Simulation summary

[HSE06] orthorhombic hafnium oxide HfO2 in Pca21, Y incorporated on the Hf sublattice (Y(Hf)), charge 0, spin 1/2, about C1 symmetry, nucleus: Hf with 7 O at 2.09 to 2.21 Å, 2.13 Å from the atom with the most spin (remark: a lower, rearranged state exists; the defect's images may have set the spin's place; the electron may be partly the host's own): net spin on the atom (in its Voronoi cell) = -0.008 electrons, net p spin on the atom (in its PAW sphere) = -0.001 electrons, net d spin on the atom (in its PAW sphere) = -0.008 electrons